Relaxed structures from a DFT study of the aqueous cleavage of the Si-N bond of Si(OH)3-NH2 (a cluster model of silicon nitride) by HF2⁻; 1 further explicit water

They can include metastable forms and fragments. Learned potentials proposed many of the starting structures.

The reactants' complex (2 F, 8 H, 1 N, 4 O and 1 Si atoms, charge -1, singlet), relaxed in B3LYP-D4 in a continuum of water:
16
pbc="F F F"
O -1.609 -0.275 0.423
Si -0.431 0.812 0.788
O 0.686 0.199 1.834
O 0.332 1.267 -0.605
N -1.184 2.097 1.599
F 1.589 -0.901 -1.591
F 2.499 -1.339 0.479
O -0.873 -1.944 -1.612
H -1.425 -0.892 -0.33
H 1.397 -0.355 1.447
H 0.822 0.557 -1.083
H -0.626 2.8 2.077
H -2.044 2.499 1.235
H 2.108 -1.166 -0.497
H 0.058 -1.629 -1.707
H -1.298 -1.73 -2.457

The products' complex (2 F, 8 H, 1 N, 4 O and 1 Si atoms, charge -1, singlet), relaxed in B3LYP-D4 in a continuum of water:
16
pbc="F F F"
O -1.038 -1.485 -1.038
Si -0.928 -0.628 0.325
O -1.245 0.94 0.101
O 0.494 -0.896 1.075
N 0.563 -0.831 -3.057
F -2.093 -1.25 1.275
F -0.419 2.61 1.721
O 1.245 1.016 2.793
H -0.418 -1.237 -1.821
H -0.914 1.648 0.775
H 0.808 -0.23 1.75
H 0.348 -1.345 -3.915
H 1.548 -1.013 -2.845
H 0.598 1.709 2.445
H 0.961 0.828 3.7
H 0.492 0.164 -3.285

An intermediate (2 F, 8 H, 1 N, 4 O and 1 Si atoms, charge -1, singlet), relaxed in B3LYP-D4 in a continuum of water:
16
pbc="F F F"
O -0.313 1.024 -1.571
Si -0.219 -0.298 -0.545
O 0.102 -1.811 -1.193
O -0.718 -0.162 1.014
N -2.091 -0.639 -1.037
F 1.453 -0.013 -0.221
F 0.733 0.399 3
O 2.604 1.648 1.76
H 0.513 1.525 -1.636
H 1.037 -2.059 -1.159
H -0.075 0.056 1.767
H -2.461 -1.468 -0.565
H -2.213 -0.789 -2.043
H -2.697 0.145 -0.777
H 1.901 1.197 2.317
H 2.442 1.246 0.889

An intermediate (2 F, 8 H, 1 N, 4 O and 1 Si atoms, charge -1, singlet), relaxed in B3LYP-D4 in a continuum of water:
16
pbc="F F F"
O 1.106 2.237 -0.457
Si 0.503 0.668 -0.544
O -0.888 0.438 -1.468
O -0.537 1.043 0.901
N 1.178 -0.678 0.331
F 1.509 0.309 -1.919
F -2.245 -0.44 1.574
O -0.909 -2.636 0.46
H 1.741 2.436 -1.16
H -0.691 0.192 -2.383
H -0.901 1.94 0.887
H 1.227 -0.607 1.345
H 2.038 -1.083 -0.032
H -1.462 0.252 1.257
H -1.548 -2.023 0.874
H -0.122 -2.047 0.332

An intermediate (2 F, 8 H, 1 N, 4 O and 1 Si atoms, charge -1, singlet), relaxed in B3LYP-D4 in a continuum of water:
16
pbc="F F F"
O 0.775 0.686 1.22
Si -0.508 0.002 0.292
O 0.136 0.216 -1.235
O -0.432 -1.546 0.962
N -2.095 -0.739 -0.694
F 3.394 0.17 0.446
F 2.694 1.043 -1.544
O -1.631 1.099 0.902
H 1.686 0.403 1.01
H 1.045 0.583 -1.3
H 0.258 -1.623 1.636
H -2.507 -0.045 -1.325
H -2.837 -1.044 -0.059
H 3.088 0.606 -0.549
H -1.226 1.737 1.506
H -1.84 -1.547 -1.267
